DFT results

Task: estimate the PBE result for chalcopyrite magnesium germanium arsenide.
Answer: calculated lowest direct bandgap 0.55 eV

Task: estimate the r2SCAN+rVV10 result for wurtzite GaN [P63mc].
Answer: highest piezoelectric coupling k² for thickness-longitudinal vibration 1.7 %, maximum longitudinal piezoelectric strain coefficient 2.7 pC/N, largest e_33 over all crystal orientations 0.81 C/m2, maximum longitudinal piezoelectric voltage coefficient 28.1 mV m/N, piezoelectric d coefficient for hydrostatic loading 0.1 pC/N and largest shear component of the piezoelectric tensor d_ij 3.9 pC/N

Task: estimate the PBEsol result for Zr3Si2 [P4/mbm].
Answer: mean linear thermal expansion coefficient at 300 K (full QHA, PBEsol) 7.3 10⁻⁶/K and PBEsol thermal expansion mode cancellation ratio −α_neg/α_pos at 300 K 0.0 %

Task: estimate the r2SCAN+rVV10 result for monoclinic LaN₂PaSe [P2/m, #10].
Answer: mass density 8.15 g cm⁻³ and cohesive energy 6.77 eV/atom

Q: What does r2SCAN give for monoclinic B₄GdNd₃O₁₂ [Pm, #6]?
A: The mean linear thermal expansion coefficient at 300 K within the full quasi-harmonic approximation (r2SCAN) is 14.4 10⁻⁶/K and the fraction of the positive contribution to thermal expansion canceled by modes with negative Grüneisen parameters at 300 K (r2SCAN) is 0.0 %.

Q: What does r2SCAN+rVV10 give for orthorhombic CuRbSe [Cmcm, #63]?
A: The highest Γ-point phonon frequency without LO–TO splitting is 317 cm-1, the frequency ω of the phonon with the highest Raman intensity is 194 cm-1, the differential Raman cross-section per unit volume of the most intense peak above 50 cm⁻¹ is 174.3 10⁻⁹ per cm and steradian, the combined scattering efficiency of all Raman peaks above 50 cm⁻¹ (longitudinal optical phonons omitted) is 320.3 10⁻⁹ per cm and steradian and the area fraction of the most intense Raman band among all bands above 50 cm⁻¹ (excluding longitudinal modes) is 54 %.

Q: What does r2SCAN+rVV10 give for Rb2MgGeCl6 [Pmc21]?
A: The energy relative to competing phases is 26 meV atom⁻¹.

Q: What does r2SCAN+rVV10 give for cubic Mg₃MnSe₄ [P4̄3m, #215]?
A: The V/N is 25.8 Å³ per atom.

Q: What does HSE06 give for orthorhombic magnesium tin nitride [Pmc2₁, #26]?
A: The net magnetic moment μ is 0.00 μB per atom.

Q: What does r2SCAN give for TlTi2SbS4 [R-3m]?
A: The ΔH_f is -1.10 eV/atom.

Q: What does r2SCAN, of the electrons alone, at long wavelengths give for rhombohedral magnesium indium selenide [R3̄m, #166]?
A: The RI is 2.468 and the birefringence δ is 0.042.

Task: estimate the r2SCAN+rVV10 result for Li4ZnAs2 [R3m].
Answer: ΔH_f -0.71 eV/atom

Q: What does r2SCAN, from the optical spectrum give for Mg9Pd2Pb [P4/mmm]?
A: The ħω_p (Drude) is 5.75 eV.

Task: estimate the r2SCAN result for tetragonal Ca₂Mg₅Pd₃ [P4/mbm, #127].
Answer: V/N 21.2 Å³ per atom

Q: What does r2SCAN give for rhombohedral CuLaO₃?
A: The volumetric lattice heat capacity C_V/V at 298 K from r2SCAN harmonic phonons is 2.96 MJ/(m³·K).

Task: estimate the rev-vdW-DF2 result for trigonal Ge₂SnTe₃ [P3m1, #156].
Answer: net magnetic moment μ 0.00 μB per atom